## LiSbTe2 (space group R-3m), -3% biaxial strain in the (0001) plane
vdW-DF-cx results
ΔE vs. the undeformed cell: 12.01 meV/atom
mean in-plane stress σ∥ (positive = tensile): -2.393 GPa

## ordered Mn₂Ga₀.₅Al₀.₅B₂ (space group C2/m, #12), +1.5% (010) biaxial strain, out-of-plane dimension fixed
PBE results
calculated Eg: 0.00 eV

## ordered W₀.₅Mo₀.₅O₃ (space group Cmm2, #35)
PBEsol results
volume per atom: 13.9 Å^3/atom

## Ge3Si (space group P-6m2), -1.5% uniaxial strain along [0001]
r2SCAN results
cell parameter a: 3.965 Å
unit-cell parameter c: 12.78 Å
crystal density: 4.694 g/cm³
average nearest-neighbour interatomic distance: 2.395 Å
shortest center-to-vertex distance in the Si coordination polyhedron: 2.370 Å
longest Si–neighbour distance in the first coordination sphere: 2.411 Å

## LaYV₂O₈ (space group I4̄m2, #119)
PBEsol results
volume per atom: 14.0 Å^3/atom

## K₈SeO₃ (space group Pm3̄m, #221)
MACE-MPA-0+D3(BJ) (machine-learned potential) results
GH: 7.34 GPa
modulus of elasticity (Hill average): 20.16 GPa
C11: 53.04 GPa
C12: 13.49 GPa
C44: 3.21 GPa
ν_VRH: 0.374

## In2PAs (space group P-4m2)
PBE results
volume per atom: 28.0 Å^3/atom

## beta-trimagnesium diarsenide (space group P3̄m1, #164)
PBEsol+SOC results
C33: 93.68 GPa
C44: 27.26 GPa
ν_VRH: 0.300
polycrystalline longitudinal sound velocity: 5.078 km s⁻¹
transverse acoustic velocity vT in polycrystalline form: 2.713 km s⁻¹
elastic Debye temperature θD: 327.1 K